We ran r²SCAN on InN2Sc in P2/m (remark: doubtful) and found that its hole effective mass mh* harmonically averaged over directions is 0.617 m0.
When Li2TaNbO6 in C2 is calculated with PBEsol (remark: doubtful), the hole effective mass mh* harmonically averaged over directions is 1.435 m0.